DFT results

## Ba2BiO2(PO4) (space group Cmc21), element: O, temperature: 1200, vacancies: 0
PET-MAD corrected by r2SCAN, by classical dynamics results
remark: an upper limit
log₁₀ of the MD-simulated 1200 K O self-diffusivity D* (defect-free lattice, DFT-corrected machine-learning potential, may be an upper limit): -7.33 cm²/s
log₁₀ of the MD-simulated 1200 K O ionic conductivity σ (defect-free lattice, DFT-corrected machine-learning potential, may be an upper limit): -1.73 S/cm

## Co2Se3 (space group Pbcn)
r2SCAN+rVV10 results
shear modulus μ: 81 GPa
elastic modulus (E): 201 GPa

## Cs3GaNb4W4O24 (space group P1)
r2SCAN+U results
theoretical E_gap: 1.97 eV

## Nb6O (space group Fddd), (1 0 3) surface plane
DFT (PBEsol) results
γ_surf: 2.48 J/m^2

## NbCoSi (space group Pnma)
r2SCAN meta-GGA results
mass density: 7.55 g/cm^3
energy above the convex hull of competing phases: -91 meV/atom
cohesive energy of the solid: 5.97 eV per atom
electronic DOS g(EF): 0.25 per eV per atom

## MnP-type PdSi (space group Pnma), (012) surface
r2SCAN meta-GGA results
γ_surf: 1.25 J/m^2

## Tl7TcP8O16F16 (space group C2/m)
r2SCAN+rVV10 results
theoretical E_gap: 0.00 eV

## BaCaNi3Ge2 (space group Pmma)
r2SCAN meta-GGA results
mean atomic volume: 20.0 Å3/atom

## Ga5O6N (space group C2/m), gap: G0W0, wavelength: 589, thickness: 500
an independent-particle absorption spectrum (r2SCAN+rVV10, shifted to G0W0's gap) results
theoretical blueshift of the optical absorption onset from the electronic band gap: 0.13 eV
refractive index at a wavelength of 589 nm: 1.91
birefringence value (Δn) at λ = 589 nm: 0.026

## IrPt8Zn2Al (space group P4/mmm), (113) surface
r2SCAN meta-GGA results
remark: on (113), O next to Al, H to Pt
r2SCAN H2O* dissociation barrier: 0.53 eV
transition-state energy ETS for dissociative adsorption of H2O (r²SCAN): -0.03 eV

## GeSb2S4 (space group R-3m)
the study of doping limits (r2SCAN+rVV10, against HSE06's band edges) results
p-type doping limit above the VBM: 0.57 eV
n-type pinning energy below the CBM: 0.85 eV

## CsMgAs (space group P4/nmm)
r2SCAN meta-GGA results
bulk modulus: 22 GPa

## Ti5Si4 (space group P41212)
r2SCAN meta-GGA results
average formation energy E_f for a vacancy set: 2.32 eV

## Hf9C6As4 (space group P-3m1)
DFT (PBEsol) results
bulk modulus: 186 GPa

## NiPt3 (space group P4/mmm)
r2SCAN meta-GGA results
mass density: 18.78 g/cm^3
energy above the convex hull of competing phases: 3 meV/atom
cohesive energy of the solid: 5.52 eV per atom
electronic DOS g(EF): 0.70 per eV per atom

## Y3Pd4 (space group R-3)
r2SCAN meta-GGA results
mean atomic volume: 20.6 Å3/atom